| Formula | Symmetry | Case | Method | Result |
|---|---|---|---|---|
| WOs₃B₆ | P6̄m2, no. 187 | - | r2SCAN | volume 9.7 Å³/atom |
| Li₂InBS₄ | Pc, no. 7 | - | a calculation of effective masses (r²SCAN on HSE06's structure, without spin-orbit coupling) | distance from the electrons' edge to the other spin's 0.00 eV; electrons' distance to the next band at their edge 0.36 eV; holes' least distance to the next band, among the states near their edge 0.03 eV; hole mass in the lightest direction 0.67 mₑ; hole mass in the heaviest direction 2.46 mₑ; distance from the holes' edge to the other spin's 0.00 eV |
| Mn₂FeAl₃ | P4/mmm, no. 123 | (001) facet, sites: 1 | RPA, on RPBE's structures | adsorption energy of H in the RPA -0.24 eV |
| RbGa₂AlF₈ | Cmme, no. 67 | - | HSE06 | calculated least direct gap 5.45 eV; calculated band gap with spin-orbit coupling 5.38 eV |
| MgRhGa₂ | Cmcm, no. 63 | (112) facet | r2SCAN | work function 4.14 eV |
| Ga₈Ti₈O₂₇S | P1, no. 1 | - | HSE06 | calculated band gap 3.67 eV |
| Ta₆Au₅C₄ | R3̄m, no. 166 | - | r2SCAN | shear modulus 85 GPa; Young's modulus 225 GPa |
| Cu₄ZnAl | Pmmn, no. 59 | (001) facet | r2SCAN | work function 4.49 eV |
| Sn2GeO4 | P42/mbc | - | HSE06 | calculated least direct gap 2.26 eV; calculated band gap with spin-orbit coupling 2.24 eV |
| BaLa₂ZnO₅ | I4/mcm, no. 140 | (102) facet | r2SCAN | surface energy 0.97 J/m2 |
| YNb2C3 | C2/m | - | r2SCAN | shear modulus 173 GPa; Young's modulus 418 GPa |
| CsW₂O₆F | C2, no. 5 | - | r²SCAN+rVV10 | calculated band gap 3.47 eV |
| Mg₇Cu₈CdP₈ | Pm, no. 6 | - | r2SCAN | shear modulus 50 GPa; Young's modulus 128 GPa |
| ScTi6Ru7 | R-3 | (3-2-12) surface | r2SCAN | surface energy 2.74 J/m2 |
| BaCu2O2 | I41/amd | - | HSE06 | calculated least direct gap 2.60 eV; calculated band gap with spin-orbit coupling 2.57 eV |
| Li2SbAsO4F4 | P-1 | - | HSE06 | calculated least direct gap 4.37 eV |